We ran rev-vdW-DF2//r2SCAN+rVV10 on the reaction O-AlMe(OiPr)* + H → O-AlMe* + iPrOH (ligand's removal by a hydrogen atom; following O-H* + AlMe2(OiPr) → O-AlMe(OiPr)* + CH4; the grafted Al is bonded to one O and one OH of the surface) on silanol-terminated SiO2(101) in the α-cristobalite structure, α_OH = 4.9 OH/nm² (single silanols only) (surface cell area 1.63 nm²) (remark: not checked against measurements) and found that its adsorption energy before reaction (negative if bound) is -0.08 eV, its reaction energy (from the separated reactants to the separated products) is 0.77 eV, its reaction energy (from the separated reactants to the adsorbed products, before desorption) is 0.13 eV and its desorption energy of the gaseous product is 0.64 eV.
When the reaction SiH3CH3(g) → SiH3* + CH3* (dissociative adsorption) at two neighbouring atoms of a step's edge (bare Si and bare Si) on otherwise H-passivated Si(001)-2×1 surface with non-rebonded SB steps (surface cell area 4.73 nm²) is calculated with HSE06-D3(BJ)//r2SCAN+rVV10 (remark: not checked against measurements), the adsorption energy before reaction (negative if bound) is -0.41 eV and the reaction energy (from the separated reactants to the product) is -2.44 eV.
When the reaction GeH4(g) + Cl* → GeH3* + HCl(g) (exchange with a surface group; the two bonds swap partners) at a surface Ge atom next to Ge on Cl-terminated Si(001)-(2×1) (surface cell area 2.36 nm²) is calculated with HSE06-D3(BJ)//r2SCAN+rVV10 (remark: not checked against measurements), the adsorption energy before reaction (negative if bound) is -0.19 eV, the reaction energy (from the separated reactants to the separated products) is -0.06 eV and the reaction energy (from the separated reactants to the adsorbed products, before desorption) is 0.08 eV.